We ran DFT-r2SCAN on cleavage along a (111) plane doped with Sb at Si sites in Si [Fd-3m, #227] (1.95 Sb per nm² or 1 per 4 primitive cells of the plane, neutral cell, cut between atomic planes 2.36 Å apart) (remark: on a k-mesh that may miss the band edges) and found that its calculated band gap (at a rigid opening of 0.25 Å) is 0.00 eV, its calculated band gap (at a rigid opening of 0.45 Å) is 0.00 eV, its calculated band gap (at a rigid opening of 0.54 Å) is 0.00 eV, its calculated band gap (at a rigid opening of 0.65 Å) is 0.00 eV, its calculated band gap (at a rigid opening of 0.9 Å) is 0.00 eV and its calculated band gap (at a rigid opening of 1.4 Å) is 0.00 eV.

When Sc-doped wurtzite AlN with Sc on 41.7% of cation sites, filling adjacent (0001) planes one after another (stress-free, Al28Sc20N48 cell) is calculated with DFT-PBEsol, the static permittivity perpendicular to c (at fixed strain) is 10.61 and the static permittivity along c (at fixed strain) is 12.40.

We ran r2SCAN+rVV10 on a surface Si atom (bonded to 2 Co and Si, and to F and C of the adsorbate; 0.3 Å above the adsorbate-free surface's top heavy atom) beside reacted CF (split into C (on Si) and F (on Si)) on bare CoSi2(111), ending in a Si-Co-Si trilayer (coverage 0.91 per nm²) (remark: other products may be lower) and found that its shortest bond length Si-Co is 2.23 Å, its longest bond length Si-Co is 2.43 Å, its bond length Si-Si is 2.52 Å, its bond length Si-F (to the adsorbate) is 1.60 Å and its bond length Si-C (to the adsorbate) is 1.93 Å.

We ran LAK on r2SCAN geometries on a Ga atom (bonded to 5 O; 2.60 Å from the defect) at interstitial H (charge -1; as a hydroxyl; nearest metals Ga at 2.5 Å, Ga at 2.6 Å, Zn at 2.7 Å, Zn at 2.7 Å and Zn at 3.0 Å) in amorphous In-Ga-Zn-O (In:Ga:Zn = 2:1:2) (remark: such values missed their lab check; a learned potential made the glass; it may ionize in a larger cell; metals trap two of the electrons, and in HSE06 such forms are almost never as stable as charge +1; includes a lasting rearrangement of the glass) and found that its quadrupole coupling C_Q of ⁷¹Ga is -22.3 MHz.

We ran transition-state theory on r2SCAN+rVV10 on the reaction O-H* + Ru(PhEt)(Et-chd) → O-Ru(PhEt)(Et-chd·H)* (Ru(PhEt)(Et-chd) = (1-ethyl-1,4-cyclohexadiene)(ethylbenzene)ruthenium) on methylated amorphous SiO2 (a model of SiOCH), with 2.8 Si-CH3 and 1.4 OH per nm² (1.45 nm² cell, gas at 10 Pa) (remark: this method missed its lab check on sticking probabilities; a lower path may exist; one patch of a glass that a learned potential made; the slab may have a lower form; with estimated vibrations) and found that its log10 of the prefactor of the reaction from the adsorbed state in s⁻¹ (250 °C) is 12.0 and its log10 of the rate constant of the reaction from the adsorbed state in s⁻¹ (250 °C) is -0.9.

We ran PBE0-D3(BJ) on the gas-phase reaction Zn(OtBu)2 + H2O → Zn(OH)(OtBu) + tBuOH (remark: not checked against measurements; the saddle lies below the separated products; the reactants first form a complex; the barrier from the reactants' complex may be much higher) and found that its activation enthalpy at 298 K (one step, from separated reactants) is -28.0 kJ/mol and its activation entropy at 298 K and 1 bar (one step, from separated reactants) is -160 J/(mol K).

When the reaction Zr* + 4 F* + H2(g) → Zr vacancy + ZrHF3(g) + HF(g) at a top Zr atom (originally bonded to 6 F) on β-ZrF4(100) (1.54 nm² cell) is calculated with RPBE//r2SCAN+rVV10 (remark: r2SCAN+rVV10 missed its lab check on which materials etch), the overall reaction energy per atom removed is 2.76 eV.

We ran r2SCAN with HSE06 band edges on a molybdenum atom occupying an aluminum lattice site in Al2MgO4 spinel [Fd-3m, #227] (with the pure elements as reservoirs) (remark: not checked against measurements) and found that its formation energy with Fermi level in mid gap is 4.79 eV and its most stable charge with Fermi level in mid gap is 0.00 e.

When F on O's site in amorphous In-Zn oxide (In:Zn = 5:1) is calculated with DFT-HSE06 (remark: a learned potential made the glass; not checked against measurements; the sites that gave a value needn't be typical), the standard deviation over sites of the reaction energy of filling the O vacancy (from ½F2, charge +2 when empty and +1 when filled, Fermi level at the conduction band minimum) is 0.50 eV and the standard deviation over sites of the reaction energy of filling the O vacancy (from ½F2, charge 0 when empty and +1 when filled, Fermi level at the conduction band minimum) is 0.72 eV.

When a freestanding (001)-oriented HfO2 thin film 8 cation layers thick, cut from the ferroelectric orthorhombic Pca2_1 phase (polar axis c, 1×2 cell, with 1 × (O²⁻ added on the positive face and O²⁻ taken off on the negative face) per 52 Å² cell) is calculated with r2SCAN+rVV10 (remark: not checked against measurements), the change from the bulk in the spacing between cation layers 1 and 2 (counted from the polarization's positive face) is 1.3 %, the change from the bulk in the spacing between cation layers 2 and 3 (counted from the polarization's positive face) is -1.4 %, the change from the bulk in the spacing between cation layers 3 and 4 (counted from the polarization's positive face) is -1.1 %, the change from the bulk in the spacing between cation layers 4 and 5 (counted from the polarization's positive face) is -0.2 %, the change from the bulk in the spacing between cation layers 5 and 6 (counted from the polarization's positive face) is -0.3 % and the change from the bulk in the spacing between cation layers 6 and 7 (counted from the polarization's positive face) is 0.5 %.

We ran RPBE//rev-vdW-DF2 on the decomposition of surface-bound C2H4 to 2 surface-bound CH2 fragments on the Mo(321) facet and found that its activation barrier from the adsorbed reactant is 0.82 eV and its energy of the transition state relative to the gas-phase reactant is 0.03 eV.

When a Si atom (bonded to 4 O at 1.58 to 1.80 Å; 0.0 Å from the defect's centre; 1.5 Å into the amorphous SiO2 from the interface) at a Si dangling bond (backed by three O) (charge +1; 1.5 Å into the amorphous SiO2 from the interface) in a stack of SiO2 on (001) silicon (model 2) is calculated with PBEsol ΔSCF on HSE06 geometries (remark: atoms' shifts narrowly missed their lab check; one small model of the interface; the frozen core made Si's shifts 12% too large in test molecules), the core-level Si 2p binding-energy shift (relative to the same atom without the defect) is 1.56 eV, the initial-state part of the Si 2p shift (relative to the same atom without the defect) is 1.85 eV and the final-state (screening) part of the Si 2p shift (relative to the same atom without the defect) is -0.29 eV.

When the elementary step *SiHF → *SiH + *F on tetragonal-phase MoSi2(110) with mixed Mo/Si termination is calculated with r2SCAN+rVV10//rev-vdW-DF2 (remark: not checked against measurements), the reaction energy (each species adsorbed separately) is 0.33 eV.

We ran r2SCAN with HSE06 band edges on a nickel atom occupying a titanium lattice site in cubic TiSrO3 (remark: a further charge may be stable; this method missed its lab check) and found that its highest stable charge is 0.00 e and its lowest stable charge is -2 e.

We ran RPBE ΔSCF on r2SCAN+rVV10 geometries on a B atom (in B2H5; bonded to 3 H and B, and to 2 Rh of the surface; one of 2 alike) of reacted B2H6 (split into B2H5 (on Rh) and H (on Rh)) on clean Rh(111) (coverage 1.01 per nm²) (remark: its lab check passed, but had no case like this; other products may be lower) and found that its core-level B 1s binding energy (from the Fermi level, calibrated to one measured line) is 189.31 eV.

We ran DFT-HSE06 on a Ga dangling bond (backed by three As) near the interface of HfO2 on GaAs(110) (0.9 Å into the GaAs from interface 2, the lower (110) face of GaAs against HfO2) (remark: one site in one model; this method missed its lab check) and found that its isotropic Ga-69 hyperfine coupling of the atom with the most spin (charge state 0) is 2365.8 MHz.

When a V_O–2F complex near the a-SiO2/a-InGaZnO4 interface in model 2 (2.3 Å into the amorphous InGaZnO4 from interface 1) is calculated with DFT-HSE06 (remark: one site in one model; the defect moves or rebonds away from this site; an unsure charge correction; a lower structure may be missing; not checked against measurements), the binding energy (positive if bound) relative to 2 free F atoms (Fermi level at the VBM of amorphous InGaZnO4) is 3.02 eV, the binding energy (positive if bound) relative to 2 free F atoms (Fermi level at mid-gap of amorphous InGaZnO4) is 5.65 eV and the binding energy (positive if bound) relative to 2 free F atoms (Fermi level at the CBM of amorphous InGaZnO4) is 8.27 eV.

When a sodium interstitial defect in ZrN [Fm-3m, #225] is calculated with DFT-r2SCAN (remark: not checked against measurements), the solution energy (against bulk Na) is 8.60 eV.

When the aqueous conversion of [Co(OH)3(H2O)2]⁻ (trigonal bipyramidal, quartet) to [Co(OH)3(H2O)]⁻ (tetrahedral, quartet) (balanced by liquid water) is calculated with ωB97M-V/SMD//B3LYP-D4 with 12 explicit outer waters and a learned potential's vibrations (remark: not checked against measurements; unsure by about 10 kJ/mol), the standard Gibbs energy change at 25 °C is 4.0 kJ/mol.

We ran ωB97X-D3(BJ) on the transition state of the gas-phase abstraction NbF5 + SiCl3 → NbF4 + SiCl3F (doublet path) and found that its magnitude of the imaginary frequency is 123 cm-1, its Nb-Si distance (additional bond between the two reactants) is 2.82 Å, its Nb-Si Mayer bond order (additional bond between the two reactants) is 0.42, its total Hirshfeld charge on the first reactant's atoms is -0.14 e and its net spin population on the first reactant's atoms is 0.43.

When a calcium atom occupying an indium lattice site in bixbyite In2O3 (C2-symmetric In site, charge -1, no free-carrier scattering, 1e20 defects/cm³) is calculated with PBEsol (partly with r2SCAN force constants) + T-matrix and Boltzmann transport (remark: the same calculation in r2SCAN missed its lab check on dopants that give free carriers; the defect's scattering is probably a little low), the lattice thermal conductivity at 300 K (with only the defect's force-constant change) is 12.4 W/(m K).

We ran DD-PBE0 on interstitial oxygen in amorphous indium gallium zinc oxide (In:Ga:Zn = 1:3:2) (at a site where it rests at charge 0 as a peroxide ion, with O bonded to Ga at 1.87 Å, Zn at 2.13 Å, In at 2.46 Å, and O bonded to In at 2.18 Å, In at 2.26 Å) (remark: a learned potential made the glass; not checked against measurements, and a related check on crystals missed; a single hole may be bound too weakly; one site in one model) and found that its transition level below conduction band (0/-1) is 1.30 eV, its transition level below conduction band (-1/-2) is 2.06 eV, its transition level above valence band (0/-1) is 2.68 eV and its transition level above valence band (-1/-2) is 1.92 eV.

We ran LAK on r2SCAN geometries on an O atom (bonded to 2 Ga and 2 Zn; 2.90 Å from the defect) at an O vacancy (charge 0; the missing O was bonded to 1 Ga and 2 Zn; nearest metals Ga at 1.6 Å, Zn at 1.6 Å, Zn at 2.8 Å, Zn at 3.0 Å and Zn at 3.3 Å) in amorphous In-Ga-Zn-O (In:Ga:Zn = 2:1:1) (remark: such values missed their lab check; a learned potential made the glass) and found that its quadrupole coupling C_Q of ¹⁷O is -2.24 MHz.

We ran transition-state theory on r2SCAN+rVV10 on the reaction [C11H19O2]* + HfCp(NMe2)3 → NMe2* + [C11H19O2]Hf(C5H5)(NMe2)2* (HfCp(NMe2)3 = (cyclopentadienyl)tris(dimethylamido)hafnium) at a full inhibitor layer of 2,2,6,6-tetramethyl-3,5-heptanedione (enol) (bound by Hthd → C11H19O2* + ½ H2; 1.3 per nm²) on clean W(110) (1.48 nm² cell, gas at 10 Pa) (remark: not checked against measurements; from a constrained structure, not a true saddle; the final products' energy is unknown; with estimated vibrations) and found that its log10 of the net rate per site in s⁻¹, ignoring competing reactions (150 °C) is -69.5, its log10 of the net rate per site in s⁻¹, ignoring competing reactions (250 °C) is -57.6 and its log10 of the net rate per site in s⁻¹, ignoring competing reactions (350 °C) is -49.5.

We ran r2SCAN with half a core hole on an O atom (neighbours Ga at 1.87 Å (which has 4 O), In at 2.04 Å (4 O), In at 2.20 Å (4 O); 2.53 Å from the defect) at an O vacancy (charge 0; the missing O was bonded to 3 In; nearest metals In at 1.8 Å, In at 2.0 Å, In at 2.0 Å, Ga at 3.2 Å and In at 3.6 Å) in amorphous In-Ga oxide (In:Ga = 1:1) (1 eV broadening, energy scale calibrated to ZnO's measured peak) (remark: such values missed their lab check; a learned potential made the glass) and found that its onset of the O K-edge absorption (where the cross-section reaches 0.25 Mb) is 531.01 eV, its centroid of the O K-edge absorption (over 528 to 548 eV) is 538.74 eV, its peak energy of the O K-edge absorption (1st of 3 peaks) is 533.7 eV, its peak energy of the O K-edge absorption (2nd of 3 peaks) is 536.1 eV and its peak energy of the O K-edge absorption (3rd of 3 peaks) is 540.1 eV.

We ran r2SCAN-D4//ωB97X-D3(BJ) on the gas-phase electron-impact dissociative ionization BH2(CF3) + e⁻ → H⁺ + BH(CF3) + 2e⁻ (remark: not checked against measurements) and found that its thermochemical threshold energy at 0 K is 17.95 eV.

When a Ga atom (bonded to 4 O; to 5 O without the defect; 3.67 Å from the defect) at interstitial H (charge -1; as a hydroxyl; nearest metals Ga at 2.4 Å, In at 2.5 Å, Zn at 2.6 Å, In at 2.6 Å and Ga at 3.5 Å) in a-InGaZnO4 (cooling rate 3 K/ps) is calculated with HSE06 on r2SCAN geometries (remark: such values missed their lab check; a learned potential made the glass; metals trap two of the electrons, and in HSE06 such forms are almost never as stable as charge +1; includes a lasting rearrangement of the glass), the quadrupole coupling C_Q of ⁷¹Ga is 22.6 MHz.

We ran DFT-r2SCAN on a hydrogen interstitial defect in anatase TiO2 [I41/amd, #141] (charge +1) and found that its Bader charge of O (one atom 1.0 Å from the defect's centre) is -1.32 e, its Bader charge of O (mean over 2 atoms 2.1 Å from the defect's centre) is -1.18 e, its Bader charge of Ti (mean over 2 atoms 2.4 Å from the defect's centre) is 2.31 e, its Bader charge of O (one atom 2.5 Å from the defect's centre) is -1.18 e, its Bader charge of Ti (one atom 2.6 Å from the defect's centre) is 2.32 e and its Bader charge of O (one atom 2.7 Å from the defect's centre) is -1.17 e.

When the formation of the Zn(NCO)⁺/NCO⁻ ion pair in electron collisions with free Zn(NCO)2 molecules is calculated with CCSD(T)//ωB97X-D3(BJ) (remark: not checked against measurements), the thermochemical threshold energy at 0 K is 9.88 eV.

When Hg4Ni [Im-3m, #229] (r2SCAN structure) is calculated with r2SCAN + Boltzmann transport with a constant relaxation time (remark: this method missed its lab check on Hall coefficients for a constant mean free path), the ordinary weak-field Hall coefficient at 295 K (negative if electron-like) is 5.36 ×10⁻¹⁰ m³/C.

When an O atom (bonded to 2 In, 1 Ga and 1 Zn; 3.93 Å from the defect) at interstitial H (charge -1; as a hydroxyl; nearest metals Ga at 2.4 Å, In at 2.5 Å, Ga at 2.8 Å, Ga at 2.9 Å and In at 3.0 Å) in amorphous In-Ga-Zn-O (In:Ga:Zn = 1:2:1) is calculated with DFT-r2SCAN (remark: not checked against measurements; a learned potential made the glass; it may ionize in a larger cell; metals trap two of the electrons, and in HSE06 such forms are almost never as stable as charge +1; includes a lasting rearrangement of the glass; without the cell's charged background, about 0.2 eV higher per unit of positive charge; with the core hole its sign may differ), the initial-state O 1s binding-energy shift (relative to its element's mean in the defect-free film) is 0.10 eV and the initial-state O 1s binding-energy shift (relative to the same atom without the defect) is -0.04 eV.

We ran LC-ωPBE-D3(BJ)/SMD//B3LYP-D4 with no outer waters on the aqueous conversion of [Sn(C2H4O7P2)(H2O)2]²⁻ (distorted seesaw, singlet, ligand bound by 2 phosphoryl O, protonated at alcohol O) to [Sn(C2H5O7P2)(OH)]²⁻ (trigonal pyramidal, singlet, ligand bound by 2 phosphoryl O, protonated at alcohol O and phosphoryl O) (balanced by liquid water; ligand, in any protonation state: 1-hydroxyethane-1,1-diphosphonate) (remark: not checked against measurements) and found that its standard Gibbs energy change at 25 °C is -7.8 kJ/mol.